Simulation summary

According to r2SCAN+rVV10, a Ta2Tl4S11(0 0 1) slab [P-1, no. 2] (S termination above Tl, from the bulk band edges) has an ionization potential (IP) of 5.16 eV. At the DFT-HSE06 level, an Al3YCl12(10-12) slab [P3112, no. 151] (Cl termination above Cl and 2 Cl, from the bulk band edges) shows an ionization potential (IP) of 8.86 eV. At the DFT-HSE06 level, a TiBa3O5(1 1 2) slab [I4/mcm, no. 140] (a half-occupied layer of Ba termination above O, from the bulk band edges) shows an ionization potential (IP) of 3.23 eV. According to DFT-HSE06, a TiSrBaSe4(0 1 0) slab [P21/m, no. 11] (Se termination above BaSrTiSe2, from the bulk band edges) has an ionization potential (IP) of 6.22 eV. At the DFT-HSE06 level, a Ru2Ge3(1 1 0) slab [Pbcn, no. 60] (Ge termination above Ge and Ge, from the bulk band edges) shows an ionization potential (IP) of 4.47 eV. According to DFT-HSE06, a Ba2Sc2B4O11(1 0 1) slab [C2/c, no. 15] (a half-occupied layer of ScO2 termination above BO, from the bulk band edges) has an ionization potential (IP) of 6.94 eV. According to r2SCAN+rVV10, a Ga4HgSb4Te(11-20) slab [R3m, no. 160] (Ga4HgSb4Te termination above Ga4HgSb4Te, from the bulk band edges) has an ionization potential (IP) of 4.67 eV. At the DFT-r2SCAN level, a Mg5CaAs4(10-12) slab [P-3m1, no. 164] (Mg termination above Mg and As, from the bulk band edges) shows an ionization potential (IP) of 3.80 eV. At the r2SCAN+U level, a Tutton salt K2Ni(SO4)2·6H2O(0 1 0) slab (O termination above H, from the bulk band edges) shows an ionization potential (IP) of 6.72 eV. According to DFT-HSE06, a TiBaO3(1 1 0) slab [C2221, no. 20] (BaO (out of Ba2Ti2O2) termination above 2 O, BaTi2O (out of Ba2Ti2O2) and 4 O, from the bulk band edges) has an ionization potential (IP) of 5.08 eV. According to DFT-r2SCAN, a V2GaO5(0 1 0) slab [P-1, no. 2] (2 O termination above 2 O and GaVO2, from the bulk band edges) has an ionization potential (IP) of 5.02 eV. According to r2SCAN+rVV10, a SnPb3Te4(2 1 0) slab [Pm-3m, no. 221] (PbSnTe2 termination above Pb2Te2, from the bulk band edges) has an ionization potential (IP) of 4.02 eV.